| Crystal | System | Method | Remark | Result |
|---|---|---|---|---|
| bare (0001) face of ruthenium | reaction [C2H3O2]* + AlMe2(OiPr) → Me* + [C2H3O2]AlMe(OiPr)* (AlMe2(OiPr) = isopropoxodimethylaluminium) at a full inhibitor layer of acetic acid (bound by AcOH → C2H3O2* + ½ H2; 7.6 per nm²), surface cell area 1.57 nm², p = 10 Pa | transition-state theory on rev-vdW-DF2//r2SCAN+rVV10 | not checked against measurements; with estimated vibrations | activation energy of the reaction from the adsorbed state, from the local Arrhenius slope at 250 °C 1.88 eV; log10 of the rate constant from the adsorbed state in s⁻¹ at 250 °C -5.1; log10(k_rev/s⁻¹) at 250 °C -1.7; log10 of the site-normalized forward reaction rate in s⁻¹ at 250 °C, treating the reaction as irreversible -12.4 |
| amorphous SiO2 with 4.1 OH per 100 Å² of surface | reaction O-H* + TiCl4 → O-TiCl3* + HCl at a full inhibitor layer of acetic acid (bound by AcOH + OH* → C2H3O2* + H2O; 3.4 per nm²), less one molecule per cell,, surface cell area 1.45 nm², p = 10 Pa | transition-state theory on HSE06-D3(BJ)//r2SCAN+rVV10 | not checked against measurements; one patch of a glass that a learned potential made; the slab has a lower form; with estimated vibrations | activation energy of the reaction from the adsorbed state, from the local Arrhenius slope at 250 °C 0.89 eV; log10 of the rate constant from the adsorbed state in s⁻¹ at 250 °C 4.5; log10(k_rev/s⁻¹) at 250 °C 6.1; Arrhenius activation energy for desorption of the gaseous product at 250 °C 0.38 eV; log10 k_des (k_des in s⁻¹) for the gaseous product at 250 °C 11.5; log10 of the reactive sticking coefficient at 250 °C -4.2 |
| pristine (100) surface of TiN | reaction [CHO2]* + Ru(tmm)(CO)3 → [CHO2]Ru(tmm)(CO)2* + CO (Ru(tmm)(CO)3 = tricarbonyl(trimethylenemethane)ruthenium) at a full inhibitor layer of HCOOH (bound by HCOOH → CHO2* + ½ H2; 5.6 per nm²), less one molecule per cell,, surface cell area 1.78 nm², p = 10 Pa | transition-state theory on optB88-vdW//r2SCAN+rVV10 | not checked against measurements; with estimated vibrations | activation energy of the reaction from the adsorbed state, from the local Arrhenius slope at 250 °C 1.92 eV; log10 of the rate constant from the adsorbed state in s⁻¹ at 250 °C -5.4; log10(k_rev/s⁻¹) at 250 °C 9.8; Arrhenius activation energy for desorption of the gaseous product at 250 °C 0.57 eV; log10 k_des (k_des in s⁻¹) for the gaseous product at 250 °C 10.3; log10 of the reactive sticking coefficient at 250 °C -14.3 |
| amorphous Al2O3 with 7.2 OH per 100 Å² of surface | reaction [C6H6N]* + Mo(CO)6 → [C6H6N]Mo(CO)5* + CO at a full inhibitor layer of aniline (bound by aniline + OH* → C6H6N* + H2O; 4.5 per nm²), less one molecule per cell,, surface cell area 1.11 nm², p = 10 Pa | transition-state theory on ωB97M-V//r2SCAN+rVV10 | not checked against measurements; one patch of a glass that a learned potential made; the slab has a lower form; with estimated vibrations | activation energy of the reaction from the adsorbed state, from the local Arrhenius slope at 250 °C 1.59 eV; log10 of the rate constant from the adsorbed state in s⁻¹ at 250 °C -3.1; log10(k_rev/s⁻¹) at 250 °C 4.6; log10 of the reactive sticking coefficient at 250 °C -15.8 |
| amorphous WO3 with 4.1 OH/nm² (model of the native oxide on W) | reaction O-H* + HfCl4 → O-HfCl3* + HCl at a full inhibitor layer of acetic acid (bound by AcOH + OH* → C2H3O2* + H2O; 3.4 per nm²), less one molecule per cell,, surface cell area 1.46 nm², p = 10 Pa | transition-state theory on optB88-vdW//r2SCAN+rVV10 | not checked against measurements; a structure isn't fully relaxed; one patch of a glass that a learned potential made; with estimated vibrations | activation energy of the reaction from the adsorbed state, from the local Arrhenius slope at 250 °C 0.85 eV; log10 of the rate constant from the adsorbed state in s⁻¹ at 250 °C 5.0 |
| amorphous Si3N4 with 4.3 NH2 and 4.3 NH per nm² | reaction N-H* + Hf(NMe2)4 → N-Hf(NMe2)3* + HNMe2 (Hf(NMe2)4 = tetrakis(dimethylamido)hafnium) at a full inhibitor layer of methanesulfonic acid (bound by MeSO3H + NH2* → CH3SO3* + NH3; 3.4 per nm²), less one molecule per cell,, 1.16 nm² cell, gas at 10 Pa | transition-state theory on ωB97M-V//r2SCAN+rVV10 | not checked against measurements; its edge-sharing tetrahedra may be unusually reactive; one patch of a glass that a learned potential made; the slab has a lower form; with estimated vibrations | activation energy of the reaction from the adsorbed state, from the local Arrhenius slope at 250 °C 1.29 eV; log10 of the rate constant from the adsorbed state in s⁻¹ at 250 °C 0.7; log10(k_rev/s⁻¹) at 250 °C 8.4; log10 of the reactive sticking coefficient at 250 °C -13.8 |
| amorphous HfO2 with 6.7 OH per 100 Å² of surface | reaction [C5H13O2Si]* + Ru(tmm)(CO)3 → [C5H13O2Si]Ru(tmm)(CO)2* + CO (Ru(tmm)(CO)3 = tricarbonyl(trimethylenemethane)ruthenium) at a full inhibitor layer of trimethoxy(propyl)silane (bound by Si(nPr)(OMe)3 + H* → SiC5H13O2* + CH4O; 2.5 per nm²), surface cell area 1.19 nm², p = 10 Pa | transition-state theory on optB88-vdW//r2SCAN+rVV10 | not checked against measurements; one patch of a glass that a learned potential made; with estimated vibrations | activation energy of the reaction from the adsorbed state, from the local Arrhenius slope at 250 °C 1.71 eV; log10 of the rate constant from the adsorbed state in s⁻¹ at 250 °C -3.3; log10(k_rev/s⁻¹) at 250 °C 12.0; log10 of the reactive sticking coefficient at 250 °C -15.5 |
| bare (110) face of tungsten | reaction MoCl5 → MoCl5* (between the inhibitors) at a full inhibitor layer of ethanol (bound by EtOH → C2H5O* + ½ H2; 6.7 per nm²), less one molecule per cell,, surface cell area 1.48 nm², p = 10 Pa | transition-state theory on r2SCAN+rVV10 | not checked against measurements; each molecule is taken to wait as the bound ion; from a constrained structure, not a true saddle; the adsorbed precursor is ionized, so this holds only at about one per cell; the inhibitors move aside, over an unknown barrier; the reference layer relaxed to a lower form; the top may be a constrained point on the way into the layer; with estimated vibrations | activation energy of the reaction from the adsorbed state, from the local Arrhenius slope at 400 °C 0.89 eV; log10 of the pre-exponential factor for the reaction from the adsorbed state in s⁻¹ at 400 °C 12.2; log10 of the rate constant from the adsorbed state in s⁻¹ at 400 °C 5.5 |